First-principles data

beta-gallium oxide, Cl on the O site paired with Zn on the Ga site, most stable configuration of each charge state | HSE06 (remark: the supercell may bias an open shell's anisotropy; not checked against measurements) | strain derivative of the defect formation energy, dE_f/dε, for biaxial tension in the (001) plane, q = +1, E_F at the VBM -233 meV/% | formation energy strain slope, uniaxial tension ∥ [100], q = +1, E_F − E_VBM = 0 -64 meV/%
alpha-quartz SiO2 [P3221], Mg on Si's site next to interstitial Li, in its lowest form at each charge | HSEsol (remark: the supercell may bias an open shell's anisotropy; not checked against measurements) | slope of the defect formation energy versus biaxial strain in the (001) plane (tensile positive) for charge state 0 -112 meV/% | strain derivative of the defect formation energy for uniaxial stress along [100] (tensile strain positive), charge state 0, minimum over defect orientations -75 meV/% | strain derivative of the defect formation energy for uniaxial stress along [100] (tensile strain positive), charge state 0, maximum over defect orientations -2 meV/%
cubic indium oxide, Ag on the In site, most stable configuration of each charge state | r2SCAN (remark: the supercell may bias an open shell's anisotropy; not checked against measurements) | minimum dE_f/dε over defect orientations for biaxial tensile strain in the (001) plane, q = -1, E_F at the VBM -56 meV/% | upper bound over defect orientations of the formation energy change per unit tensile biaxial strain in the (001) plane, charge -1, Fermi level at VBM -24 meV/% | lowest slope of formation energy vs. tensile strain among defect orientations, uniaxial stress along [110], charge -1, Fermi level at the valence band maximum -26 meV/% | formation energy change per unit tensile strain under [110] uniaxial stress, highest value over orientations, q = -1, E_F at the valence band maximum 10 meV/%
ordered Hf0.5Zr0.5O2 [Pc], La on the Zr site paired with W on the Hf site, ordered alloy, ground-state structure in each charge state | r2SCAN (remark: the supercell may bias an open shell's anisotropy; not checked against measurements) | slope of the defect formation energy versus biaxial strain in the (001) plane (tensile positive) for charge state 0 -173 meV/% | strain derivative of the defect formation energy under uniaxial tension along [100], charge state 0 -39 meV/%